Formula, Symmetry, Case, Functional, Remark, Result, lab value
ZrTi4Ir, C2/m, -, LDA, doubtful: it includes the strain energy of another functional's geometry, enthalpy of formation -0.35 eV atom⁻¹, -
tetragonal Mg2AgAlS4, "I-42m, No. 121", -, r²SCAN+D3(BJ)-ATM, -, calculated widest gap in the density of states around E_F 2.997 eV; calculated ε(lowest unoccupied) − ε(highest occupied) 2.997 eV, -
hexagonal Sc5Ge3, "P6_3/mcm, No. 193", "substitutional Nb on the Sc site (NbSc) (8-fold site), 5% Nb", WC, -, density of states within about 0.4 eV of the Fermi energy 0.710 states/eV per atom, -
RuCo2CuAl4, I4/mmm, -, r2SCAN, -, density of states within about 0.2 eV of the Fermi energy 0.308 states/eV per atom, -
MgPt6Pd, Fm-3m, "Al substituting for Mg, 1 in 4", PBEsol, -, energy of substitution -0.23 eV, -
cubic cesium potassium antimonide(110), "Fm-3m, No. 225", 12.1 Å film, PBEsol, -, calculated minimum vertical band gap 0.532 eV, "CsK2Sb (cubic, Fm-3m): band gap 1.0 eV (p-type photocathode)"
L12 TiPt3, "Pm-3m, No. 221", "substitutional Mg on the Ti site (MgTi), 1 in 8", r²SCAN+SOC, doubtful, energy of substitution 0.15 eV, -
orthorhombic ZnVO3(010), "Cmcm, No. 63", 5.1 Å film, PBEsol+U+SOC, -, magnetic moment per atom 0.20 μB per atom, -
monoclinic ZrSbSe, "C2/m, No. 12", "substitutional Mo on the Sb site (MoSb), 1 in 10", r2SCAN, -, energy of substitution 3.20 eV, -
monoclinic WMoSSe3, "P2_1/m, No. 11", -, r²SCAN+D3(BJ)-ATM, doubtful, CBM effective mass 0.85 mₑ, -
Ga2PSb, I-42d, "(110) surface, 8.2 Å film", PBEsol+D3(BJ), doubtful: it includes the strain energy of another functional's geometry, surface energy σ 0.98 J/m^2, -
Mg3MoN4, Pmn21, "As substituting for N (site 3 of 3), 1 in 16", HSE06, -, calculated widest gap in the density of states around E_F 3.007 eV; calculated ε(lowest unoccupied) − ε(highest occupied) 3.007 eV, -
SnGe3Si10, R3m, "P substituting for Si (site 7 of 10), 1 in 30", r2SCAN, -, density of states within about 0.4 eV of the Fermi energy 0.136 states/eV per atom, -
monoclinic TaMo7N8, "Cm, No. 8", "neutral vacant Mo site (VMo) (site 3 of 5), 32-atom cell", PBEsol, -, average nearest-neighbor outward relaxation at the defect site 0.001 angstrom; max. displacement of host atoms 0.132 angstrom, -
cubic IrPtSi, "F-43m, No. 216", "substitutional Ge on the Si site (GeSi), 1 in 8", PBEsol, -, density of states within about 0.4 eV of the Fermi energy 0.323 states/eV per atom, -
MoWPt2, C2/m, -, EAM (force field), -, mean atomic volume 16.4 A^3/atom, -
Ta2WMo3N4, P4mm, "C substituting for N (site 2 of 4), 1 in 16", PBEsol, -, energy of substitution 1.20 eV, -
monoclinic diindium pentatelluride, "C2/m, No. 12", "neutral vacant Te site (VTe) (next to 4 Te), 35-atom cell", r²SCAN+rVV10, -, calculated ε(lowest unoccupied) − ε(highest occupied) 0.177 eV, -
trigonal Ca9In3O2, "P-3m1, No. 164", "substitutional Sn on the In site (SnIn) (site 2 of 2), 1 in 6", MS1, doubtful: it includes the strain energy of another functional's geometry, energy of substitution -0.86 eV, -
trigonal Rb2AgCoCl6(10-10), "P-3m1, No. 164", 5.9 Å film, r2SCAN, -, surface energy σ 0.13 J/m^2, -
hexagonal Ba2SrCl6, "P-62m, No. 189", "substitutional Se on the Cl site (SeCl) (12-fold site), 1 in 36", AM05, doubtful: it includes the strain energy of another functional's geometry, energy of substitution 3.67 eV, -
triclinic Sn3Si5C2Ge6, "P1, No. 1", "neutral H interstitial (H_i), 32-atom cell, from the pure elements", PBEsol, -, defect formation enthalpy ΔH_f -1.00 eV, -
orthorhombic YTa2N4, "Cmcm, No. 63", "substitutional B on the N site (BN) (next to 3 Ta and 2 Y), 1 in 24", MACE-MPA-0 (machine-learned potential), -, energy of substitution 3.93 eV, -
orthorhombic ZrPtSi2, "Cmcm, No. 63", -, r2SCAN, -, density of states within about 0.4 eV of the Fermi energy 0.231 states/eV per atom, -